Calculated properties

Task: estimate the DFT (PBEsol) result for KLaNbRuO6 in F-43m (-3% uniaxial strain along [111]).
Answer: ΔE vs. the undeformed cell 5.912 meV/atom and tension-positive uniaxial stress -5.046 GPa

Q: What does MACE-MPA-0 (machine-learned potential) give for ordered Mg<sub>0.25</sub>Cd<sub>0.25</sub>Zn<sub>0.5</sub>O in Pmm2 (ε<sub>biax</sub> = -2% in the (100) plane)?
A: The ΔE vs. the undeformed cell is 5.977 meV/atom and the ⟨σ<sub>∥</sub>⟩ (tension positive) is -3.563 GPa.

Task: estimate the DFT (PBEsol) result for Na3Ag3O2I2 in P-4m2 (-2% biaxial strain in the (001) plane).
Answer: ΔE vs. the undeformed cell 2.922 meV/atom and ⟨σ<sub>∥</sub>⟩ (tension positive) -1.155 GPa

Q: What does DFT (r2SCAN) give for CdZn3S3Se in Cm (-0.8% biaxial strain in the (001) plane)?
A: The ΔE vs. the undeformed cell is 0.875 meV/atom and the ⟨σ<sub>∥</sub>⟩ (tension positive) is -0.815 GPa.

Task: estimate the DFT (PBEsol) result for ordered In<sub>0.4</sub>Ga<sub>0.2</sub>Al<sub>0.4</sub>As in R3m (ε<sub>biax</sub> = -2% in the (11-20) plane).
Answer: ΔE vs. the undeformed cell 8.208 meV/atom and ⟨σ<sub>∥</sub>⟩ (tension positive) -2.630 GPa

Task: estimate the optB88-vdW result for AuCuSn<sub>8</sub> in C222 (+1% [100] uniaxial strain).
Answer: ΔE vs. the undeformed cell 0.490 meV/atom and tension-positive uniaxial stress 0.492 GPa

Q: What does DFT (r2SCAN) give for ordered In<sub>0.75</sub>Ga<sub>0.25</sub>P<sub>0.5</sub>As<sub>0.5</sub> in Cm (+0.5% [010] uniaxial strain)?
A: The ΔE vs. the undeformed cell is 0.177 meV/atom and the tension-positive uniaxial stress is 0.465 GPa.

Task: estimate the vdW-DF-C09 result for GaAl<sub>2</sub>B<sub>3</sub>N<sub>6</sub> in Cm (+0.75% [010] uniaxial strain).
Answer: ΔE vs. the undeformed cell 0.924 meV/atom and tension-positive uniaxial stress 4.389 GPa

Q: What does DFT (PBE) give for PdPt<sub>2</sub>Te<sub>3</sub> in Cmc2<sub>1</sub> (under biaxial strain of +2% in the (001) plane, other dimensions fixed) (remark: doubtful)?
A: The ΔE vs. the undeformed cell is 11.95 meV/atom.

Q: What does DFT (PBEsol) give for AuIn<sub>4</sub> in C2/m (under biaxial strain of +2% in the (100) plane, other dimensions fixed) (remark: doubtful)?
A: The ΔE vs. the undeformed cell is 5.588 meV/atom.

Q: What does SevenNet-l3i5 (machine-learned potential) give for body-centered cubic Nb (ε<sub>biax</sub> = +2% in the (001) plane)?
A: The ΔE vs. the undeformed cell is 7.918 meV/atom and the ⟨σ<sub>∥</sub>⟩ (tension positive) is 3.376 GPa.

Q: What does DFT (PBEsol) give for Al2O3 in R-3 (-4.5% biaxial strain in the (0001) plane)?
A: The ΔE vs. the undeformed cell is 66.57 meV/atom and the ⟨σ<sub>∥</sub>⟩ (tension positive) is -28.10 GPa.